single Ni adatom at a close-packed step on the Ta(110) surface / transition-state theory on RPBE with PBEsol's prefactor (remark: the same calculation in r2SCAN+rVV10 missed its lab check on barriers) / rate per path of descending the step by a hop (25 °C): 7.5e-06 s⁻¹ / rate per path of descending the step by a hop (100 °C): 0.024 s⁻¹ / rate per path of descending the step by a hop (250 °C): 230 s⁻¹ / rate per path of descending the step by a hop (400 °C): 38000 s⁻¹
cadmium-doped wurtzite ZnO (25% of cation sites), (0001) thin film, -2% epitaxial strain, one Zn36Cd12O48 SQS supercell, lowest unconstrained path found for ferroelectric switching of 48 f.u. / HSE06 on r2SCAN+rVV10 geometries / calculated band gap (at the transition state): 1.97 eV
monoclinic HfO2 (P21/c), La on Hf's site next to interstitial F, in its lowest form at each charge / HSE06 (remark: not checked against measurements) / lowest principal value of the elastic dipole (positive if it expands the crystal) (charge -2, Fermi level at the valence band top): 17.6 eV / middle principal value of the elastic dipole (positive if it expands the crystal) (charge -2, Fermi level at the valence band top): 20.6 eV / highest principal value of the elastic dipole (positive if it expands the crystal) (charge -2, Fermi level at the valence band top): 28.7 eV
reaction Rh(CH2CHCHCH2)(Cp)* → Rh(CH2CHCHCH2)* + (Cp)* on Rh(111) precovered with 7.6 CO per nm², surface cell area 1.57 nm² / optB88-vdW//rev-vdW-DF2 (remark: the same calculation in rev-vdW-DF2 missed its lab check on clean surfaces' barriers; an adsorbate's ring lies on the surface, and has nearly left its metal; the top lies below the separated reactants or products) / activation barrier from the adsorbed reactant: -0.02 eV
an O vacancy holding one H in amorphous In-Hf-Zn oxide (In:Hf:Zn = 3:1:2), charge +1, with H bonded to Zn at 1.91 Å, In at 2.09 Å, In at 2.17 Å, and 2.66 Å from the nearest O / r2SCAN (remark: a learned potential made the glass; this method's wavenumbers just missed their lab check) / highest harmonic wavenumber of H: 1037 cm-1 / Bader charge of H: -0.52 e
Si-Si cleavage reaction between F⁻(aq) and the SiF3-SiH(SiH3)2 cluster model of silicon, 3 additional explicit H₂O, etchant at 1 mol L⁻¹, associative reaction path / ωB97M-V/SMD//B3LYP-D4 (remark: this method missed its lab check; no saddle was found, so a constrained structure stands in for it) / Gibbs energy of the first transition state relative to the separated reactants (Si-F forms, 25 °C): 27.6 kJ/mol
SrTiO3 (perovskite, 8 f.u.) with Na-for-Sr substitution (×2) and O vacancy (×1), most stable configuration found, fully relaxed, P1 symmetry, pseudocubic a ≤ b ≤ c, clamped single-domain values at 0 K / PBEsol (remark: the same calculation in r2SCAN+rVV10 missed its lab check; a very soft mode makes the permittivity uncertain along one axis; the cell is polar, so this may be a frozen ferroelectric's response; its symmetry isn't settled; omits the quantum motion that keeps real SrTiO3 non-polar) / lowest principal static permittivity: 92.2 / middle principal static permittivity: 145 / highest principal static permittivity: 530
La-for-Nb substitution in amorphous NbN, sample mean, one value per site / RPBE on r2SCAN geometries (remark: not checked against measurements; a learned potential made the glass; only 2 sites gave a value; sites were chosen for an easy hop of the host's atom) / barrier to hop into a neighbouring Nb vacancy: 0.69 eV / activation energy of the vacancy hop relative to Nb's own (barrier difference less binding): -1.41 eV
the aqueous cleavage of the B-O bond of B(OH)2-OSi(OH)3 (a cluster model of borosilicate glass) by water, 6 further explicit waters, in pure water, associative path / ωB97M-V/C-PCM//B3LYP-D4 (remark: this method missed its lab check) / Gibbs energy barrier at 25 °C (largest rise from the reactants or any minimum reached first): 43.9 kJ/mol / log10 of the Eyring rate per bond in s⁻¹ (25 °C, in pure water): 5.1
dissociation of adsorbed Mo(NH)I3 into adsorbed MoNI3 and H on Mo/N-terminated β-Mo2N(001) / harmonic transition-state theory on optB88-vdW//rev-vdW-DF2 (remark: the same calculation in rev-vdW-DF2 missed its lab check on barriers; the program warned about an electronic state; further bonds break past the saddle) / log10 of the forward rate constant in s⁻¹ (200 °C): 3.5 / log10 of the forward rate constant in s⁻¹ (300 °C): 5.2 / log10 of the forward rate constant in s⁻¹ (400 °C): 6.4 / log10 of the backward rate constant in s⁻¹ (300 °C, per site at unit coverages): 2.1
theta-Al2O3, Hf on the Al site complexed with a vacant Al site (HfAl–VAl), charge -1, spin 1/2, on the Al site with 4 O at a mean 1.77 Å and the Al site with 6 O at a mean 1.93 Å, about Cs symmetry, nucleus: Al with 4 O at 1.75 to 1.80 Å, 3.13 Å from the atom with the most spin, mean of 2 alike / DD-PBE0 on HSE06 geometries / quadrupole coupling eQVzz/h of ²⁷Al: 5.68 MHz / net spin on the atom (in its Voronoi cell): -0.001 electrons
zinc-blende GaAs (F-43m), C on As's site next to Te on As's site, in its lowest form at each charge / DD-r2SCAN / relaxation volume (charge 0): -14.6 Å³ / slope of the formation energy with tensile biaxial strain in the (001) plane (charge 0, minimum over orientations): 70 meV/% / slope of the formation energy with tensile biaxial strain in the (001) plane (charge 0, maximum over orientations): 82 meV/% / slope of the formation energy with tensile strain under uniaxial stress along [110] (charge 0, minimum over orientations): 27 meV/% / slope of the formation energy with tensile strain under uniaxial stress along [110] (charge 0, maximum over orientations): 42 meV/%